crystal & case & functional & remark & result \\
\hline
reaction Ir(CH2CHCHCH2)(Cp)* → Ir(cyclo[CCHCHCHCH])(CH2CHCHCH2)* + H* on Ir(211) precovered with 7.7 CO per nm² & 1.82 nm² of surface per periodic cell & harmonic transition-state theory on RPBE//rev-vdW-DF2 & may be too fast, as any rise to the separated fragments isn't counted; the reactant is unbound in this method, so this means little & log10 of the forward rate coefficient in s⁻¹ at 200 °C 0.9; log10 of the forward rate coefficient in s⁻¹ at 300 °C 3.0; log10 of the forward rate coefficient in s⁻¹ at 400 °C 4.5 \\
*HCOOH → *HCOO + *H on (CH$_{3}$)$_{3}$CN*-precovered Mo(110), 1.7 (CH$_{3}$)$_{3}$CN* nm⁻² & 1.75 nm² of surface per periodic cell & harmonic transition-state theory on r2SCAN+rVV10//rev-vdW-DF2 & the same calculation in rev-vdW-DF2 missed its lab check on clean surfaces' barriers; further bonds break past the saddle & log10 of the forward rate coefficient in s⁻¹ at 200 °C 10.2; log10 of the forward rate coefficient in s⁻¹ at 300 °C 10.7; log10 of the forward rate coefficient in s⁻¹ at 400 °C 11.1; log₁₀(k_−1/s⁻¹), reverse step, per site with θ = 1 for each reacting adsorbate, T = 300 °C -2.4 \\
SiH$_{3}$N(CH$_{3}$)$_{2}$(ads) → N(CH$_{3}$)$_{2}$(ads) + SiH$_{3}$(ads) on the Si-terminated (10-12) surface of NbSi$_{2}$ at a CH$_{3}$ precoverage of 7.8 nm⁻² & 1.53 nm² of surface per periodic cell & harmonic transition-state theory on r2SCAN+rVV10//rev-vdW-DF2 & the same calculation in rev-vdW-DF2 missed its lab check on clean surfaces' barriers; the surface itself rearranges; the saddle has no imaginary mode on a rigid slab; the layer rearranges into a higher form than its reference, and a lower one may exist; may include a further rebuilding of the surface; may be too fast, as any rise to the separated fragments isn't counted & log10 of the forward rate coefficient in s⁻¹ at 200 °C -6.4; log10 of the forward rate coefficient in s⁻¹ at 300 °C -3.7; log10 of the forward rate coefficient in s⁻¹ at 400 °C -1.8 \\
reaction Ni(EtCp)* + H* → Ni* + EtCpH* on Ni/Si-terminated NiSi(010) (axes b < a < c) & EtCpH: 1-ethylcyclopentadiene & harmonic transition-state theory on rev-vdW-DF2 & this method missed its lab check on barriers; the surface itself rearranges; only an estimate, as no saddle converged & log₁₀(k$_{1}$/s⁻¹), forward step, per site with θ = 1 for each adsorbed reactant, T = 200 °C -9.1; log₁₀(k$_{1}$/s⁻¹), forward step, per site with θ = 1 for each adsorbed reactant, T = 300 °C -5.1; log₁₀(k$_{1}$/s⁻¹), forward step, per site with θ = 1 for each adsorbed reactant, T = 400 °C -2.2; log₁₀(k_−1/s⁻¹), reverse step, per site with θ = 1 for each reacting adsorbate, T = 300 °C -6.4 \\